SnMn5Cl12 in #12 by r²SCAN+U+rVV10 -> tin electric field gradient (Vzz) 3.24 ×10²¹ V/m², electric field gradient asymmetry η at the tin nucleus 0.01
TiSeS in R3m by r²SCAN+rVV10 -> titanium electric field gradient (Vzz) -1.80 ×10²¹ V/m², electric field gradient asymmetry η at the titanium nucleus 0.00, absolute value of the nuclear quadrupole coupling constant of titanium 10.7 MHz, Ti NQR frequency ν_NQR (highest line) 2.30 MHz, selenium electric field gradient (Vzz) -7.04 ×10²¹ V/m², electric field gradient asymmetry η at the selenium nucleus 0.00
SnNbY in #129 by DFT-r2SCAN -> tin electric field gradient (Vzz) -1.83 ×10²¹ V/m², electric field gradient asymmetry η at the tin nucleus 0.00
ordered K0.75Na0.25Si in #14 by DFT-r2SCAN -> sodium electric field gradient (Vzz) 1.45 ×10²¹ V/m², electric field gradient asymmetry η at the sodium nucleus 0.72, absolute value of the nuclear quadrupole coupling constant of sodium 3.65 MHz, Na NQR frequency ν_NQR (highest line) 1.97 MHz